Simulation summary

crystal	system	theory	remark	separation of the iridium atom from its closest neighbor [angstrom]
an extra Ir atom in amorphous SiBCN with 8% H	charge -1, mean over cells' lowest sites	DFT-r2SCAN	this method missed its lab check; the glass is a bond-switching model; the guest binds to a flaw of the glass in some cells	2.04